Relaxed structures from a DFT study of these cases:
- an N vacancy with added H near the interface of h-BN on monolayer MoS2
- an N vacancy near the interface of h-BN on monolayer MoS2

They can include metastable forms and reference structures, such as a clean host or a free molecule. Learned potentials proposed many of the starting structures, and made any amorphous part.

A periodic cell (B126HMo26N125S52, charge +2), relaxed in r2SCAN+rVV10:
330
Lattice="11.4384 0 0 0 19.8119 0 0 0 16.3476" pbc="T T T"
S 0.142 0.324 1.541
S 8.499 1.086 1.532
S 5.419 1.849 1.529
S 2.341 2.612 1.53
S 10.701 3.373 1.527
S 7.621 4.134 1.524
S 4.54 4.899 1.523
S 1.462 5.662 1.523
S 9.823 6.423 1.522
S 6.742 7.186 1.521
S 3.66 7.951 1.522
S 0.584 8.713 1.522
S 8.945 9.475 1.523
S 5.862 10.237 1.524
S 2.781 10.999 1.527
S 11.142 11.761 1.529
S 8.062 12.523 1.53
S 4.98 13.282 1.532
S 1.9 14.046 1.54
S 10.259 14.809 1.542
S 7.177 15.567 1.537
S 4.095 16.326 1.543
S 9.379 17.85 1.543
S 6.297 18.612 1.536
S 3.217 19.375 1.542
S 1.019 17.09 1.554
Mo 6.738 0.582 3.088
Mo 3.661 1.346 3.089
Mo 0.581 2.108 3.088
Mo 8.939 2.868 3.083
Mo 5.861 3.63 3.081
Mo 2.781 4.394 3.08
Mo 11.141 5.155 3.079
Mo 8.062 5.915 3.078
Mo 4.981 6.679 3.078
Mo 1.902 7.441 3.078
Mo 10.263 8.202 3.078
Mo 7.183 8.964 3.079
Mo 4.101 9.726 3.08
Mo 1.022 10.487 3.082
Mo 9.382 11.249 3.083
Mo 6.301 12.01 3.085
Mo 3.221 12.77 3.09
Mo 0.14 13.532 3.094
Mo 8.498 14.295 3.092
Mo 5.419 15.056 3.094
Mo 2.339 15.818 3.107
Mo 10.696 16.582 3.107
Mo 7.616 17.344 3.095
Mo 4.54 18.107 3.097
Mo 1.46 18.871 3.105
Mo 9.816 19.633 3.095
S 8.495 1.097 4.643
S 5.422 1.858 4.64
S 2.342 2.623 4.64
S 10.699 3.382 4.637
S 7.62 4.14 4.635
S 4.541 4.903 4.634
S 1.461 5.665 4.634
S 9.822 6.424 4.633
S 6.742 7.185 4.633
S 3.66 7.948 4.634
S 0.583 8.708 4.635
S 8.944 9.469 4.636
S 5.862 10.231 4.636
S 2.781 10.989 4.639
S 11.14 11.749 4.641
S 8.06 12.513 4.641
S 4.982 13.273 4.643
S 7.178 15.563 4.647
S 6.3 18.619 4.647
S 0.137 0.339 4.65
S 1.901 14.03 4.651
S 10.254 14.796 4.652
S 4.106 16.325 4.653
S 1.019 17.091 4.672
S 9.37 17.857 4.653
S 3.226 19.385 4.652
N 6.764 0.673 7.934
B 7.037 2.099 7.948
N 1.046 3.985 7.946
N 1.045 10.577 7.935
B 1.318 11.977 7.945
N 6.76 13.88 7.946
B 5.408 0.211 7.954
N 9.213 0.201 7.976
B 2.972 0.729 7.995
B 0.497 1.206 7.999
N 4.321 1.154 7.959
N 1.863 1.628 7.982
B 9.48 1.632 7.964
N 10.844 2.101 7.967
B 4.594 2.583 7.956
N 8.399 2.564 7.955
N 5.952 3.039 7.962
B 2.14 3.061 7.954
N 3.5 3.512 7.958
B 11.121 3.529 7.955
B 8.671 3.988 7.983
B 6.224 4.46 8.005
N 10.032 4.456 7.974
B 3.774 4.933 7.984
N 7.584 4.925 8.023
B 1.32 5.405 7.956
N 5.134 5.396 8.025
N 2.683 5.868 7.975
B 10.305 5.875 7.989
N 0.229 6.34 7.966
N 9.216 6.812 8.034
B 2.956 7.283 7.992
B 0.502 7.754 7.967
N 4.316 7.751 8.035
N 1.864 8.223 7.964
B 9.487 8.224 8.021
N 10.848 8.695 7.978
B 4.588 9.161 8.024
N 8.397 9.166 8.043
B 2.137 9.631 7.957
N 5.947 9.636 8.046
N 3.498 10.106 7.978
B 11.12 10.103 7.957
B 8.666 10.573 8
B 6.218 11.043 8.003
N 10.028 11.049 7.963
B 3.773 11.51 7.964
N 7.577 11.521 7.99
N 5.128 11.993 7.972
B 10.294 12.45 7.958
N 2.677 12.461 7.951
N 0.224 12.93 7.959
B 7.844 12.926 7.959
B 5.403 13.397 7.955
N 9.21 13.404 7.96
B 2.965 13.849 7.978
B 0.489 14.311 8.009
N 4.306 14.353 7.968
N 1.845 14.814 8.026
B 9.459 14.801 7.982
B 7.027 15.285 7.95
N 10.854 15.281 8.031
B 4.595 15.75 7.983
N 8.397 15.766 7.971
N 5.939 16.24 7.961
N 3.473 16.724 8.039
B 8.651 17.172 7.987
B 6.222 17.649 7.961
N 10.052 17.657 8.042
B 3.797 18.13 8.029
N 7.584 18.123 7.961
N 5.13 18.597 7.975
B 10.273 19.084 8.033
B 7.845 19.544 7.954
B 7.855 6.342 8.051
B 5.406 6.811 8.053
N 6.766 7.281 8.08
B 7.037 8.693 8.063
B 2.226 16.128 8.064
B 10.994 16.645 8.068
H 1.01 17.048 8.108
B 1.369 18.883 8.097
N 2.701 19.073 8.057
N 0.204 19.553 8.061
N 5.404 0.207 11.248
N 2.953 0.678 11.232
N 0.502 1.15 11.232
B 1.864 1.626 11.249
N 9.489 1.622 11.249
N 2.953 13.886 11.236
N 0.502 14.357 11.223
B 1.864 14.823 11.23
N 9.49 14.829 11.236
N 7.039 15.302 11.248
B 10.85 15.296 11.231
N 4.588 15.773 11.233
B 8.399 15.772 11.25
N 2.137 16.244 11.186
B 3.502 16.716 11.229
N 11.124 16.716 11.187
B 1.047 17.187 11.206
N 8.673 17.189 11.233
N 6.222 17.66 11.244
B 10.031 17.662 11.229
N 3.771 18.132 11.218
N 1.32 18.603 11.177
B 5.135 18.606 11.249
B 2.685 19.078 11.227
N 10.307 19.075 11.219
N 7.856 19.547 11.247
B 0.227 19.552 11.227
B 9.215 0.211 11.251
B 6.766 0.682 11.26
B 4.317 1.154 11.255
N 7.038 2.093 11.259
B 10.849 2.097 11.255
N 4.587 2.564 11.256
B 8.399 2.569 11.264
N 2.135 3.036 11.252
B 5.949 3.04 11.265
B 3.497 3.511 11.262
N 11.122 3.508 11.256
B 1.045 3.982 11.262
N 8.671 3.979 11.262
N 6.22 4.451 11.263
B 10.032 4.454 11.265
N 3.769 4.922 11.261
B 7.581 4.925 11.268
N 1.317 5.394 11.261
B 5.13 5.396 11.267
B 2.679 5.867 11.265
N 10.305 5.866 11.263
B 0.228 6.338 11.266
N 7.854 6.338 11.265
N 5.402 6.809 11.265
B 9.215 6.81 11.268
N 2.951 7.281 11.264
B 6.764 7.281 11.269
N 0.5 7.753 11.263
B 4.313 7.752 11.268
B 1.862 8.223 11.267
N 9.488 8.225 11.264
N 7.037 8.697 11.265
B 10.849 8.695 11.267
N 4.585 9.168 11.265
B 8.398 9.166 11.268
N 2.134 9.639 11.263
B 5.947 9.638 11.268
B 3.496 10.109 11.267
N 11.122 10.111 11.262
B 1.045 10.58 11.264
N 8.671 10.584 11.263
N 6.22 11.056 11.263
B 10.032 11.052 11.265
N 3.769 11.527 11.259
B 7.582 11.524 11.266
N 1.318 11.998 11.252
B 5.131 11.996 11.264
B 2.68 12.466 11.258
N 10.306 12.47 11.252
B 0.228 12.936 11.253
N 7.855 12.943 11.257
N 5.404 13.415 11.253
B 9.216 13.41 11.257
B 6.766 13.883 11.26
B 4.316 14.354 11.251
B 5.951 16.244 11.252
B 7.583 18.134 11.253
N 6.766 7.283 14.446
N 1.046 17.188 14.417
B 1.318 18.603 14.443
N 9.217 0.205 14.532
B 2.951 0.678 14.511
B 0.501 1.15 14.507
N 4.313 1.149 14.548
N 1.862 1.621 14.517
B 9.489 1.622 14.549
N 10.85 2.092 14.537
B 2.135 3.037 14.549
B 8.671 3.982 14.539
B 6.221 4.454 14.519
N 10.033 4.453 14.543
B 3.771 4.925 14.533
N 7.583 4.925 14.502
N 5.132 5.396 14.497
N 2.681 5.867 14.542
B 10.305 5.869 14.532
B 7.854 6.34 14.476
B 5.405 6.811 14.473
N 9.216 6.811 14.491
B 2.954 7.283 14.532
N 4.315 7.753 14.489
B 9.488 8.226 14.506
B 7.037 8.697 14.465
N 10.849 8.698 14.547
B 4.587 9.168 14.504
N 8.399 9.169 14.484
N 5.948 9.64 14.48
N 3.498 10.112 14.546
B 8.671 10.583 14.525
B 6.22 11.054 14.52
N 7.582 11.527 14.53
N 5.131 11.999 14.545
N 9.216 13.415 14.548
B 2.952 13.886 14.529
B 0.501 14.358 14.505
N 4.313 14.359 14.533
N 1.863 14.831 14.482
B 9.489 14.829 14.523
N 10.851 15.302 14.478
B 4.585 15.773 14.519
N 8.4 15.773 14.529
B 2.135 16.245 14.456
N 5.947 16.245 14.54
N 3.496 16.717 14.469
B 11.123 16.716 14.454
B 8.672 17.188 14.518
B 6.22 17.66 14.545
N 10.034 17.659 14.468
B 3.768 18.132 14.488
N 7.582 18.131 14.545
N 5.129 18.603 14.531
N 2.679 19.075 14.46
B 10.306 19.075 14.486
N 0.228 19.546 14.457
B 5.402 0.207 14.558
N 6.765 0.678 14.579
B 7.037 2.095 14.572
B 4.586 2.566 14.557
N 8.4 2.565 14.563
N 5.948 3.038 14.558
N 3.497 3.509 14.551
B 11.122 3.51 14.553
N 1.046 3.98 14.56
B 1.319 5.396 14.558
N 0.229 6.339 14.553
B 0.501 7.754 14.557
N 1.864 8.225 14.559
B 2.136 9.64 14.567
B 11.122 10.112 14.567
N 1.046 10.584 14.586
N 10.032 11.056 14.557
B 3.77 11.526 14.555
B 1.318 11.999 14.571
N 2.68 12.472 14.561
B 10.305 12.47 14.557
N 0.229 12.944 14.551
B 7.854 12.941 14.552
B 5.403 13.413 14.553
N 6.765 13.886 14.558
B 7.037 15.301 14.551
B 7.855 19.547 14.558

A periodic cell (B126HMo26N125S52, charge +2), relaxed in r2SCAN+rVV10:
330
Lattice="11.4384 0 0 0 19.8119 0 0 0 16.3476" pbc="T T T"
S 10.909 0.546 1.548
S 7.827 1.308 1.539
S 4.747 2.07 1.537
S 1.669 2.834 1.537
S 10.03 3.595 1.535
S 6.95 4.355 1.532
S 3.868 5.12 1.531
S 0.79 5.884 1.53
S 9.152 6.645 1.529
S 6.071 7.408 1.529
S 2.989 8.172 1.529
S 11.35 8.934 1.529
S 8.273 9.696 1.53
S 5.191 10.459 1.531
S 2.109 11.22 1.534
S 10.47 11.982 1.536
S 7.39 12.744 1.537
S 4.308 13.504 1.539
S 1.228 14.267 1.547
S 9.587 15.03 1.548
S 6.505 15.789 1.544
S 5.625 18.834 1.544
S 2.545 19.596 1.549
S 3.423 16.549 1.55
S 0.347 17.312 1.561
S 8.706 18.073 1.55
Mo 9.145 0.042 3.102
Mo 6.066 0.803 3.096
Mo 2.989 1.567 3.097
Mo 11.348 2.33 3.096
Mo 8.268 3.089 3.091
Mo 5.189 3.852 3.089
Mo 2.11 4.616 3.088
Mo 10.469 5.377 3.087
Mo 7.391 6.137 3.085
Mo 4.31 6.901 3.085
Mo 1.23 7.663 3.085
Mo 9.591 8.424 3.085
Mo 6.512 9.186 3.086
Mo 3.43 9.948 3.087
Mo 0.351 10.709 3.089
Mo 8.71 11.47 3.09
Mo 5.63 12.232 3.091
Mo 2.549 12.992 3.096
Mo 10.907 13.754 3.1
Mo 7.826 14.517 3.099
Mo 4.747 15.278 3.1
Mo 1.668 16.04 3.114
Mo 10.024 16.804 3.114
Mo 6.944 17.566 3.102
Mo 3.868 18.328 3.104
Mo 0.788 19.092 3.113
S 4.75 2.079 4.648
S 1.67 2.844 4.647
S 10.027 3.604 4.645
S 6.949 4.361 4.643
S 3.869 5.125 4.642
S 0.789 5.887 4.642
S 9.151 6.646 4.641
S 6.071 7.408 4.641
S 2.989 8.17 4.641
S 11.349 8.93 4.642
S 8.272 9.691 4.643
S 5.191 10.453 4.643
S 2.11 11.21 4.646
S 10.468 11.97 4.648
S 7.389 12.735 4.648
S 4.311 13.495 4.65
S 10.904 0.56 4.658
S 7.824 1.318 4.65
S 1.229 14.252 4.658
S 9.582 15.017 4.658
S 6.505 15.785 4.654
S 3.434 16.547 4.66
S 0.347 17.313 4.679
S 8.698 18.079 4.66
S 5.628 18.841 4.654
S 2.554 19.606 4.659
N 6.016 0.838 7.943
N 0.296 10.742 7.94
B 4.661 0.376 7.957
N 8.464 0.365 7.985
B 2.225 0.894 7.993
N 3.573 1.319 7.962
B 11.187 1.371 7.999
N 1.115 1.793 7.981
B 8.732 1.796 7.973
B 6.289 2.264 7.961
N 10.095 2.265 7.972
B 3.846 2.748 7.967
N 7.651 2.729 7.969
B 1.392 3.225 7.961
N 5.204 3.203 7.979
N 2.752 3.677 7.972
B 10.373 3.694 7.962
N 0.298 4.149 7.954
B 7.922 4.153 7.996
B 5.476 4.624 8.024
N 9.283 4.621 7.983
B 3.026 5.098 8.002
N 6.836 5.089 8.039
B 0.572 5.57 7.967
N 4.386 5.56 8.044
N 1.935 6.032 7.991
B 9.557 6.039 7.995
N 10.919 6.505 7.972
N 8.467 6.976 8.037
B 2.208 7.447 8.004
N 3.567 7.915 8.048
B 11.192 7.918 7.971
N 1.116 8.387 7.972
B 8.738 8.389 8.019
N 10.1 8.86 7.975
B 3.84 9.326 8.03
N 7.648 9.33 8.038
B 1.389 9.796 7.964
N 5.199 9.8 8.047
N 2.749 10.27 7.985
B 10.371 10.267 7.957
B 7.918 10.738 7.996
B 5.47 11.208 8.002
N 9.28 11.213 7.963
B 3.024 11.675 7.971
N 6.829 11.685 7.987
B 0.57 12.142 7.955
N 4.38 12.158 7.974
N 1.929 12.625 7.962
B 9.546 12.615 7.966
B 7.096 13.09 7.964
N 10.914 13.094 7.973
B 4.655 13.561 7.96
N 8.462 13.569 7.971
B 2.217 14.014 7.988
N 6.011 14.045 7.953
N 3.558 14.518 7.975
B 11.179 14.475 8.026
N 1.097 14.978 8.039
B 8.711 14.965 7.999
B 6.279 15.45 7.961
B 3.847 15.914 7.989
N 7.649 15.93 7.987
N 5.191 16.404 7.968
N 2.725 16.889 8.041
B 7.903 17.336 8.001
B 5.474 17.814 7.967
B 3.049 18.294 8.027
N 6.837 18.287 7.97
N 4.382 18.761 7.975
B 9.525 19.248 8.04
B 7.097 19.709 7.963
B 7.107 6.506 8.06
B 4.658 6.976 8.067
N 6.018 7.445 8.088
B 6.288 8.857 8.064
N 10.106 15.445 8.05
B 1.478 16.293 8.071
B 10.248 16.809 8.084
H 0.26 17.21 8.113
N 9.304 17.821 8.055
B 0.622 19.049 8.091
N 1.954 19.237 8.051
N 10.894 19.718 8.061
N 2.203 0.844 11.239
N 11.19 1.316 11.239
N 2.203 14.052 11.244
N 11.19 14.523 11.231
B 1.114 14.989 11.238
N 8.74 14.995 11.244
B 10.1 15.462 11.24
N 3.838 15.939 11.24
N 1.387 16.41 11.195
B 2.752 16.882 11.236
N 10.374 16.882 11.196
B 0.297 17.353 11.215
N 7.923 17.355 11.241
B 9.281 17.828 11.238
N 3.021 18.298 11.225
N 0.57 18.769 11.185
B 1.935 19.244 11.234
N 9.557 19.241 11.226
B 10.916 19.718 11.235
N 4.655 0.373 11.255
B 8.465 0.377 11.258
B 6.016 0.848 11.268
B 3.567 1.32 11.263
B 1.114 1.792 11.256
N 8.739 1.788 11.257
N 6.288 2.259 11.267
B 10.099 2.263 11.263
N 3.837 2.731 11.264
B 7.649 2.735 11.272
N 1.385 3.202 11.259
B 5.199 3.206 11.274
B 2.747 3.677 11.27
N 10.372 3.674 11.264
B 0.295 4.148 11.269
N 7.921 4.146 11.27
N 5.47 4.617 11.272
B 9.282 4.62 11.273
N 3.019 5.088 11.269
B 6.831 5.091 11.276
N 0.567 5.56 11.268
B 4.38 5.562 11.275
B 1.929 6.033 11.273
N 9.555 6.032 11.271
N 7.104 6.504 11.273
B 10.916 6.504 11.273
N 4.652 6.975 11.272
B 8.465 6.976 11.275
N 2.201 7.447 11.271
B 6.014 7.447 11.276
B 3.563 7.918 11.275
N 11.189 7.918 11.271
B 1.112 8.389 11.274
N 8.738 8.391 11.272
N 6.287 8.863 11.272
B 10.099 8.861 11.274
N 3.835 9.334 11.271
B 7.648 9.332 11.275
N 1.385 9.806 11.27
B 5.197 9.804 11.275
B 2.746 10.275 11.273
N 10.372 10.277 11.268
B 0.295 10.745 11.271
N 7.921 10.75 11.27
N 5.47 11.222 11.27
B 9.282 11.217 11.271
N 3.019 11.693 11.266
B 6.832 11.69 11.273
N 0.568 12.164 11.259
B 4.381 12.162 11.271
B 1.93 12.632 11.264
N 9.556 12.636 11.259
N 7.105 13.109 11.264
B 10.917 13.102 11.26
N 4.654 13.581 11.26
B 8.466 13.576 11.265
B 6.016 14.049 11.267
B 3.566 14.521 11.258
N 6.289 15.468 11.255
B 7.649 15.937 11.258
B 5.201 16.41 11.259
N 5.472 17.826 11.251
B 6.833 18.3 11.26
B 4.386 18.772 11.257
N 7.106 19.713 11.255
N 0.295 17.355 14.423
N 8.466 0.372 14.538
B 2.201 0.845 14.528
B 11.189 1.317 14.52
N 1.112 1.788 14.533
N 10.1 2.259 14.547
B 7.921 4.149 14.542
B 5.471 4.621 14.518
B 3.021 5.092 14.533
N 6.832 5.092 14.503
N 4.382 5.563 14.494
N 1.931 6.034 14.542
B 9.555 6.035 14.541
B 7.104 6.507 14.483
B 4.654 6.978 14.475
N 8.465 6.978 14.503
B 2.204 7.449 14.533
N 6.015 7.449 14.454
N 3.565 7.92 14.491
B 8.737 8.393 14.522
B 6.287 8.864 14.478
B 3.837 9.335 14.51
N 7.648 9.336 14.502
N 5.198 9.807 14.492
B 7.92 10.75 14.541
B 5.47 11.221 14.533
N 6.831 11.694 14.545
B 2.202 14.053 14.531
N 3.563 14.525 14.539
B 11.189 14.524 14.503
N 1.113 14.997 14.482
B 8.739 14.996 14.522
N 10.1 15.468 14.474
B 3.835 15.94 14.528
N 7.649 15.94 14.529
B 1.385 16.411 14.461
N 5.197 16.412 14.549
N 2.746 16.884 14.481
B 10.372 16.883 14.454
B 7.922 17.354 14.521
N 9.283 17.826 14.47
B 3.018 18.298 14.504
B 0.567 18.77 14.456
N 4.379 18.77 14.548
N 1.928 19.241 14.479
B 9.555 19.241 14.493
N 10.916 19.713 14.469
B 4.652 0.374 14.572
N 6.015 0.845 14.588
N 3.563 1.316 14.562
B 8.738 1.789 14.555
B 6.287 2.262 14.576
B 3.836 2.733 14.564
N 7.649 2.732 14.566
B 1.385 3.204 14.559
N 5.198 3.205 14.559
N 2.747 3.676 14.555
B 10.372 3.676 14.562
N 0.296 4.147 14.568
N 9.283 4.62 14.55
B 0.569 5.563 14.564
N 10.917 6.506 14.562
B 11.189 7.921 14.567
N 1.113 8.392 14.565
N 10.099 8.864 14.563
B 1.386 9.807 14.573
N 2.748 10.278 14.551
B 10.372 10.279 14.58
N 0.296 10.751 14.593
N 9.282 11.223 14.57
B 3.019 11.693 14.56
B 0.568 12.166 14.573
N 4.381 12.166 14.554
N 1.93 12.639 14.562
B 9.555 12.637 14.562
B 7.104 13.108 14.561
N 10.917 13.111 14.55
B 4.653 13.58 14.561
N 8.466 13.582 14.551
N 6.015 14.053 14.566
B 6.287 15.467 14.556
B 5.469 17.826 14.556
N 6.832 18.297 14.552
B 7.104 19.713 14.565

A periodic cell (B126HMo26N125S52, charge +2), relaxed in r2SCAN+rVV10:
330
Lattice="11.4384 0 0 0 19.8119 0 0 0 16.3476" pbc="T T T"
S 7.968 0.667 1.53
S 4.888 1.43 1.527
S 1.809 2.194 1.527
S 10.17 2.954 1.525
S 7.09 3.716 1.521
S 4.008 4.481 1.52
S 0.931 5.244 1.519
S 9.293 6.005 1.518
S 6.211 6.769 1.517
S 3.129 7.532 1.517
S 0.053 8.294 1.517
S 8.414 9.057 1.518
S 5.331 9.819 1.519
S 2.25 10.58 1.521
S 10.611 11.343 1.524
S 7.53 12.105 1.524
S 4.449 12.864 1.527
S 1.369 13.628 1.535
S 9.728 14.392 1.537
S 6.646 15.15 1.532
S 3.565 15.91 1.539
S 8.848 17.434 1.54
S 5.766 18.195 1.534
S 2.686 18.957 1.539
S 11.049 19.718 1.538
S 0.488 16.673 1.55
Mo 6.208 0.164 3.086
Mo 3.13 0.928 3.087
Mo 0.05 1.69 3.086
Mo 8.409 2.45 3.081
Mo 5.329 3.212 3.078
Mo 2.25 3.977 3.078
Mo 10.61 4.737 3.076
Mo 7.531 5.498 3.074
Mo 4.45 6.262 3.074
Mo 1.371 7.024 3.074
Mo 9.732 7.785 3.074
Mo 6.652 8.547 3.074
Mo 3.571 9.308 3.075
Mo 0.492 10.069 3.077
Mo 8.851 10.831 3.078
Mo 5.77 11.592 3.079
Mo 2.69 12.352 3.084
Mo 11.047 13.114 3.088
Mo 7.966 13.878 3.087
Mo 4.888 14.638 3.089
Mo 1.809 15.401 3.102
Mo 10.165 16.165 3.103
Mo 7.085 16.927 3.091
Mo 4.009 17.689 3.094
Mo 0.929 18.453 3.103
Mo 9.286 19.215 3.092
S 7.965 0.678 4.641
S 4.89 1.44 4.638
S 1.811 2.205 4.637
S 10.168 2.964 4.635
S 7.089 3.723 4.633
S 4.009 4.486 4.631
S 0.93 5.248 4.631
S 9.292 6.008 4.63
S 6.211 6.769 4.629
S 3.129 7.531 4.63
S 0.052 8.291 4.63
S 8.412 9.052 4.63
S 5.331 9.813 4.631
S 2.251 10.57 4.633
S 10.609 11.331 4.636
S 7.529 12.095 4.635
S 4.452 12.854 4.638
S 1.37 13.611 4.646
S 9.722 14.377 4.647
S 6.647 15.145 4.643
S 3.576 15.907 4.649
S 8.839 17.439 4.65
S 5.769 18.201 4.644
S 2.695 18.967 4.649
S 11.044 19.732 4.648
S 0.488 16.672 4.669
N 6.247 0.093 7.934
B 1.623 2.48 7.948
N 0.529 3.404 7.944
B 1.62 9.051 7.942
B 10.603 9.522 7.948
N 0.528 9.997 7.927
B 0.801 11.397 7.946
B 7.327 12.345 7.948
B 4.886 12.817 7.949
N 6.243 13.3 7.94
B 6.51 14.705 7.948
B 7.327 18.964 7.947
B 2.456 0.148 7.981
N 3.804 0.573 7.955
B 11.418 0.625 7.979
N 1.346 1.047 7.965
B 8.963 1.052 7.959
B 6.52 1.518 7.957
N 10.327 1.52 7.958
B 4.077 2.002 7.96
N 7.882 1.984 7.965
N 5.435 2.458 7.976
N 2.984 2.931 7.96
B 10.604 2.949 7.956
B 8.154 3.408 7.998
B 5.707 3.879 8.02
N 9.515 3.876 7.985
N 7.067 4.344 8.04
B 3.257 4.352 7.987
B 0.803 4.825 7.956
N 4.617 4.815 8.032
N 2.166 5.287 7.973
B 9.788 5.294 7.997
N 11.15 5.76 7.967
B 4.889 6.23 8.049
N 8.699 6.231 8.038
B 2.439 6.702 7.981
N 3.799 7.17 8.021
B 11.423 7.173 7.96
N 1.347 7.642 7.951
B 8.97 7.643 8.015
B 6.52 8.112 8.048
N 10.331 8.114 7.969
B 4.071 8.581 8.002
N 7.88 8.585 8.028
N 5.43 9.055 8.022
N 2.981 9.525 7.958
B 8.149 9.992 7.983
B 5.701 10.463 7.98
N 9.512 10.468 7.954
B 3.256 10.93 7.952
N 7.061 10.94 7.969
N 4.611 11.413 7.955
N 2.16 11.881 7.953
B 9.778 11.869 7.956
N 11.146 12.349 7.967
N 8.694 12.824 7.957
B 2.448 13.269 7.987
B 11.411 13.73 8.021
N 3.789 13.773 7.975
N 1.328 14.233 8.042
B 8.942 14.22 7.983
N 10.338 14.7 8.038
B 4.078 15.169 7.99
N 7.88 15.185 7.968
N 5.421 15.659 7.962
N 2.957 16.143 8.045
B 8.133 16.591 7.98
B 5.705 17.068 7.958
N 9.535 17.076 8.03
B 3.28 17.549 8.025
N 7.067 17.542 7.952
N 4.613 18.016 7.971
N 2.184 18.491 8.04
B 9.756 18.503 8.014
N 11.125 18.971 8.035
B 4.891 19.442 7.951
N 8.695 19.432 7.963
B 7.338 5.761 8.058
N 6.249 6.7 8.076
B 1.71 15.547 8.076
B 10.477 16.064 8.066
H 0.493 16.467 8.107
B 0.852 18.301 8.072
N 2.437 0.093 11.228
N 11.423 0.565 11.228
B 1.347 1.041 11.245
N 8.972 1.037 11.247
N 1.619 2.451 11.249
N 0.801 11.414 11.246
N 9.789 11.886 11.246
B 11.15 12.352 11.247
N 4.887 12.83 11.247
N 2.436 13.301 11.232
B 3.8 13.77 11.246
N 11.424 13.772 11.218
B 1.348 14.239 11.226
N 8.973 14.245 11.232
N 6.522 14.717 11.244
B 10.333 14.711 11.226
N 4.071 15.189 11.23
B 7.883 15.187 11.246
N 1.62 15.66 11.182
B 5.434 15.66 11.249
B 2.986 16.131 11.225
N 10.607 16.131 11.182
B 0.53 16.603 11.201
N 8.156 16.604 11.23
N 5.705 17.076 11.241
B 9.515 17.077 11.226
N 3.254 17.547 11.214
N 0.803 18.019 11.172
B 4.619 18.021 11.246
B 2.168 18.494 11.223
N 9.79 18.49 11.215
N 7.339 18.962 11.245
B 11.149 18.967 11.223
N 4.888 19.434 11.245
B 8.698 19.438 11.248
B 6.25 0.097 11.258
B 3.8 0.569 11.252
N 6.521 1.508 11.256
B 10.333 1.513 11.252
N 4.07 1.98 11.254
B 7.882 1.984 11.261
B 5.432 2.455 11.263
B 2.981 2.926 11.259
N 10.606 2.923 11.253
B 0.529 3.397 11.259
N 8.155 3.395 11.259
N 5.703 3.866 11.261
B 9.515 3.869 11.262
N 3.252 4.338 11.258
B 7.065 4.34 11.265
N 0.801 4.809 11.257
B 4.614 4.811 11.264
B 2.162 5.282 11.262
N 9.788 5.281 11.26
N 7.337 5.753 11.261
B 11.15 5.753 11.262
N 4.886 6.225 11.26
B 8.698 6.225 11.264
N 2.435 6.696 11.259
B 6.247 6.697 11.264
B 3.796 7.168 11.263
N 11.422 7.168 11.259
B 1.345 7.639 11.262
N 8.971 7.64 11.259
N 6.52 8.112 11.26
B 10.332 8.11 11.262
N 4.069 8.583 11.259
B 7.881 8.582 11.262
N 1.618 9.055 11.257
B 5.431 9.053 11.262
B 2.98 9.524 11.261
N 10.605 9.527 11.256
B 0.528 9.995 11.258
N 8.154 9.999 11.257
N 5.703 10.471 11.256
B 9.516 10.467 11.258
N 3.252 10.942 11.253
B 7.065 10.939 11.26
B 4.615 11.411 11.258
B 2.164 11.881 11.252
N 7.338 12.358 11.251
B 8.699 12.825 11.252
B 6.249 13.299 11.255
B 7.066 17.549 11.25
N 6.249 6.696 14.442
B 1.618 15.658 14.441
B 10.606 16.13 14.45
N 0.529 16.602 14.414
B 0.801 18.017 14.45
B 2.435 0.092 14.517
N 3.796 0.564 14.547
B 11.423 0.564 14.518
N 1.346 1.035 14.526
N 10.334 1.507 14.543
B 4.07 1.98 14.549
N 5.432 2.452 14.54
N 2.981 2.923 14.544
B 10.606 2.924 14.55
B 8.155 3.396 14.521
B 5.705 3.868 14.5
N 9.516 3.867 14.528
B 3.254 4.339 14.525
N 7.066 4.339 14.48
N 4.616 4.81 14.484
N 2.165 5.281 14.538
B 9.788 5.283 14.519
B 7.338 5.754 14.462
N 11.15 5.753 14.545
B 4.888 6.225 14.47
N 8.699 6.225 14.479
B 2.437 6.696 14.534
N 3.799 7.167 14.495
B 8.971 7.64 14.502
B 6.521 8.111 14.47
N 10.333 8.111 14.545
B 4.071 8.582 14.513
N 7.882 8.583 14.487
N 5.432 9.054 14.492
B 8.154 9.997 14.528
B 5.704 10.468 14.529
N 7.065 10.941 14.536
N 4.614 11.413 14.547
N 2.164 11.886 14.545
B 9.789 11.884 14.545
N 11.151 12.358 14.529
B 4.886 12.828 14.545
N 8.7 12.829 14.538
B 2.436 13.3 14.508
N 3.797 13.773 14.515
B 11.423 13.771 14.484
N 1.346 14.244 14.458
B 8.973 14.243 14.513
B 6.521 14.715 14.544
N 10.334 14.715 14.463
B 4.069 15.187 14.505
N 7.883 15.187 14.525
N 5.431 15.659 14.532
N 2.98 16.131 14.457
B 8.155 16.601 14.521
B 5.703 17.073 14.544
N 9.517 17.073 14.475
B 3.252 17.546 14.486
N 4.613 18.017 14.531
N 2.162 18.489 14.466
B 9.789 18.488 14.498
N 11.15 18.96 14.472
N 8.7 19.431 14.543
N 6.248 0.092 14.577
B 8.972 1.036 14.551
B 6.521 1.509 14.561
N 7.883 1.98 14.551
B 1.619 2.452 14.55
N 0.529 3.394 14.558
B 0.802 4.811 14.553
B 11.423 7.168 14.554
N 1.347 7.639 14.563
B 1.619 9.054 14.57
N 2.981 9.526 14.553
B 10.606 9.526 14.563
N 0.529 9.999 14.58
N 9.516 10.47 14.553
B 3.253 10.941 14.553
B 0.802 11.413 14.556
B 7.338 12.355 14.55
N 6.248 13.3 14.553
N 7.066 17.545 14.551
B 7.338 18.961 14.563
B 4.886 19.433 14.557
